Simulation summary

DFT (r2SCAN) gives CoIrAl2 (space group P4/mmm) a size of the Al NMR quadrupolar coupling CQ of 0.377 MHz and a highest NQR transition frequency for Al of 0.113 MHz.
DFT (r2SCAN) predicts that CuInSn₂ (space group R3m) has a size of the In NMR quadrupolar coupling CQ of 133 MHz and a highest NQR transition frequency for In of 22.2 MHz.
DFT (r2SCAN) predicts that BaBPO5 (space group P3221) has a size of the B NMR quadrupolar coupling CQ of 0.835 MHz, a highest NQR transition frequency for B of 0.453 MHz, a Vzz at the P nucleus of 5.42 ×10²¹ V/m² and an EFG asymmetry parameter η at the P site of 0.95.
DFT (r2SCAN) gives Ca₂ZnN₂ (space group I4/mmm) a size of the Zn NMR quadrupolar coupling CQ of 62.5 MHz, a highest NQR transition frequency for Zn of 18.8 MHz, a Vzz at the N nucleus of 3.40 ×10²¹ V/m², an EFG asymmetry parameter η at the N site of 0.00, a size of the N NMR quadrupolar coupling CQ of 1.68 MHz and a highest NQR transition frequency for N of 1.26 MHz.